According to r²SCAN, an arsenic-on-germanium substitution (AsGe) in Ge₂InPd₇ (#69) (1 in every 6 substituted) has a density of states within about 0.4 eV of the Fermi level of 0.317 states/eV per atom.